First-principles data

ωB97X-D3(BJ) run on abstraction reaction Ga(C2H5)3 + F → Ga(C2H4)(C2H5)2 + HF in the gas phase finished: Hirshfeld charge on the Ga in the first product = 0.42 e, F-H distance (new bond in the second product) = 0.93 Å, F-H Mayer bond order (new bond in the second product) = 0.97, Hirshfeld charge on the F in the second product = -0.22 e
ωB97X-D3(BJ) run on the gas-phase abstraction Ga(C2H5)3 + CH3 → Ga(C2H4)(C2H5)2 + CH4 finished: Hirshfeld charge on the Ga in the first product = 0.42 e, C-H distance (new bond in the second product) = 1.10 Å, C-H Mayer bond order (new bond in the second product) = 1.00, Hirshfeld charge on the C in the second product = -0.17 e